Calculated properties

r2SCANh run on wolframite InTaO4 (P2/c) finished: calculated maximum gap around the Fermi energy = 5.119 eV, calculated HOMO-LUMO gap = 5.119 eV